{"formula": "Ga5Mo", "sg": "No. 140", "xc": "r2SCAN meta-GGA", "density ρ [g/cm3]": 6.90, "formation energy ΔEcp relative to the most competing phases [meV/atom]": 195, "cohesive energy of the solid [eV per atom]": 3.26, "DOS at the Fermi level [per eV per atom]": 0.42}
{"formula": "Pt3Se4", "sg": "R-3m", "xc": "r2SCAN+D4", "density ρ [g/cm3]": 10.63, "formation energy ΔEcp relative to the most competing phases [meV/atom]": 26, "DOS at the Fermi level [per eV per atom]": 0.31}
{"formula": "CdCu2SiTe4", "sg": "No. 82", "xc": "r2SCAN meta-GGA", "density ρ [g/cm3]": 5.76, "formation energy ΔEcp relative to the most competing phases [meV/atom]": 28, "cohesive energy of the solid [eV per atom]": 3.04, "experiment": "CdCu2SiTe4 (tetragonal, I-42m): density 5.8811 g/cm³ (calculated from X-ray cell)"}
{"formula": "TcMoThGe2", "sg": "No. 119", "xc": "GGA-PBEsol", "density ρ [g/cm3]": 10.24, "formation energy ΔEcp relative to the most competing phases [meV/atom]": 135, "DOS at the Fermi level [per eV per atom]": 1.22}
{"formula": "Cu4MgAs2", "sg": "No. 136", "xc": "GGA-PBEsol", "density ρ [g/cm3]": 6.98, "formation energy ΔEcp relative to the most competing phases [meV/atom]": 37, "DOS at the Fermi level [per eV per atom]": 0.19}
{"formula": "Cr2PrSi2C", "sg": "No. 123", "case": "spin-restricted", "xc": "r2SCAN meta-GGA", "density ρ [g/cm3]": 6.09, "DOS at the Fermi level [per eV per atom]": 0.655}
{"formula": "CdRbCsSiSe4", "sg": "No. 29", "xc": "r2SCAN meta-GGA", "density ρ [g/cm3]": 4.32, "formation energy ΔEcp relative to the most competing phases [meV/atom]": 34, "cohesive energy of the solid [eV per atom]": 3.20}
{"formula": "Nb2Ta4C5", "sg": "No. 166", "xc": "r2SCAN meta-GGA", "density ρ [g/cm3]": 12.29, "formation energy ΔEcp relative to the most competing phases [meV/atom]": 27, "cohesive energy of the solid [eV per atom]": 8.21, "DOS at the Fermi level [per eV per atom]": 0.25}
{"formula": "Sb3Se4", "sg": "No. 12", "xc": "r2SCAN+rVV10", "density ρ [g/cm3]": 5.85, "formation energy ΔEcp relative to the most competing phases [meV/atom]": 95, "cohesive energy of the solid [eV per atom]": 2.92, "DOS at the Fermi level [per eV per atom]": 0.19}
{"formula": "WTi2Si6", "sg": "No. 21", "xc": "r2SCAN meta-GGA", "density ρ [g/cm3]": 6.04, "formation energy ΔEcp relative to the most competing phases [meV/atom]": 4, "cohesive energy of the solid [eV per atom]": 5.50, "DOS at the Fermi level [per eV per atom]": 0.25}
{"formula": "Lu2O2Se", "sg": "No. 164", "xc": "r2SCAN+rVV10", "density ρ [g/cm3]": 9.55, "formation energy ΔEcp relative to the most competing phases [meV/atom]": -84, "cohesive energy of the solid [eV per atom]": 6.92}
{"formula": "Li4GeC4", "sg": "No. 11", "xc": "GGA-PBEsol", "density ρ [g/cm3]": 2.17, "formation energy ΔEcp relative to the most competing phases [meV/atom]": 57, "DOS at the Fermi level [per eV per atom]": 0.25}
{"formula": "Sn4Ag3Cu3Si6P12", "sg": "No. 160", "xc": "r2SCAN meta-GGA", "density ρ [g/cm3]": 4.75, "formation energy ΔEcp relative to the most competing phases [meV/atom]": 47, "cohesive energy of the solid [eV per atom]": 3.79}
{"formula": "half-Heusler MnCoSb", "sg": "F-43m", "xc": "r2SCAN meta-GGA", "density ρ [g/cm3]": 7.84, "cohesive energy of the solid [eV per atom]": 3.64, "DOS at the Fermi level [per eV per atom]": 0.676}
{"formula": "Na3Li2Cu3Ti4O12", "sg": "C2/m", "xc": "r2SCAN+U", "density ρ [g/cm3]": 4.14, "formation energy ΔEcp relative to the most competing phases [meV/atom]": 24}
{"formula": "HgTl2SiSe4", "sg": "No. 121", "xc": "r2SCAN+rVV10", "density ρ [g/cm3]": 7.39, "formation energy ΔEcp relative to the most competing phases [meV/atom]": -1, "cohesive energy of the solid [eV per atom]": 3.11, "experiment": "density 7.39 g/cm³ (tetragonal, X-ray density)"}